compound & system & theory & remark & result \\
\hline
polar Pca2₁ ZrO$_2$ containing In on 12.5% of cation sites together with compensating O-site vacancies on 3.12% of O sites & fully relaxed Zr$_{28}$In$_4$O$_{62}$ supercell, one special quasi-random structure & r²SCAN+rVV10 & - & effective coordination number of In 5.9; average length of bonds to In 2.170 angstrom; effective coordination number of Zr 6.6; average length of bonds to Zr 2.141 angstrom; effective coordination number of O 3.4; average length of bonds to O 2.143 angstrom \\
indium and tantalum co-doped ZrO$_2$, antipolar orthorhombic phase (Pbca), at 12.5% and 12.5% of cation sites, respectively & fully relaxed Zr$_{24}$In$_4$Ta$_4$O$_{64}$ supercell, one special quasi-random structure & r²SCAN+rVV10 & - & effective coordination number of In 6.8; average length of bonds to In 2.205 angstrom; effective coordination number of Zr 6.8; average length of bonds to Zr 2.147 angstrom; effective coordination number of Ta 6.7; average length of bonds to Ta 2.048 angstrom \\
indium-doped Hf$_{0.5}$Zr$_{0.5}$O$_2$, antipolar orthorhombic phase (Pbca), 18.8% of cation sites doped, 4.69% of oxygen sites vacant as compensation & fully relaxed Hf$_{13}$Zr$_{13}$In$_6$O$_{61}$ supercell, one special quasi-random structure & r²SCAN+rVV10 & - & effective coordination number of In 6.0; average length of bonds to In 2.182 angstrom; effective coordination number of Hf 6.5; average length of bonds to Hf 2.122 angstrom; effective coordination number of Zr 6.6; average length of bonds to Zr 2.142 angstrom \\
tetragonal (P42/nmc) ZrO$_2$:In with In at a cation-site fraction of 6.25% and compensating V_O at an O-site fraction of 1.56% & polar-phase (111) in-plane lattice, ε$_∥$ = 0%, this phase in its lowest-energy epitaxial orientation, single quasirandom Zr$_{30}$In$_2$O$_{63}$ supercell & r²SCAN+rVV10 & - & effective coordination number of In 6.2; average length of bonds to In 2.202 angstrom; effective coordination number of Zr 6.6; average length of bonds to Zr 2.155 angstrom; effective coordination number of O 3.3; average length of bonds to O 2.157 angstrom \\
tetragonal (P42/nmc) HfO$_2$:In with In at a cation-site fraction of 6.25% and compensating V_O at an O-site fraction of 1.56% & fully relaxed Hf$_{30}$In$_2$O$_{63}$ supercell, one special quasi-random structure & r²SCAN+rVV10 & the tetragonal cell is distorted, and is tetragonal only on average & effective coordination number of In 6.1; average length of bonds to In 2.185 angstrom; effective coordination number of Hf 6.7; average length of bonds to Hf 2.136 angstrom; effective coordination number of O 3.4; average length of bonds to O 2.138 angstrom \\
tetragonal (P42/nmc) Hf0.5Zr0.5O2 with In on 3.12% of the cation sites and Ta on 3.12% of the cation sites & stress-free, one quasi-random Hf15Zr15InTaO64 cell & r²SCAN+rVV10 & - & effective coordination number of In 6.0; average length of bonds to In 2.175 angstrom; effective coordination number of Hf 6.5; average length of bonds to Hf 2.135 angstrom; effective coordination number of Zr 6.6; average length of bonds to Zr 2.152 angstrom \\
polar Pca2₁ Hf$_{0.5}$Zr$_{0.5}$O$_2$ containing In on 12.5% of cation sites together with compensating O-site vacancies on 3.12% of O sites & fully relaxed Hf$_{14}$Zr$_{14}$In$_4$O$_{62}$ supercell, one special quasi-random structure & r²SCAN+rVV10 & - & effective coordination number of In 6.1; average length of bonds to In 2.182 angstrom; effective coordination number of Hf 6.6; average length of bonds to Hf 2.128 angstrom; effective coordination number of Zr 6.5; average length of bonds to Zr 2.139 angstrom \\
HfO$_2$ in the orthorhombic Pbcn structure with 3.12% In and 3.12% Nb substitution on the cation sublattice & fully relaxed Hf$_{30}$InNbO$_{64}$ supercell, one special quasi-random structure & r²SCAN+rVV10 & - & effective coordination number of In 5.9; average length of bonds to In 2.150 angstrom; effective coordination number of Hf 5.8; average length of bonds to Hf 2.080 angstrom; effective coordination number of Nb 5.7; average length of bonds to Nb 1.986 angstrom \\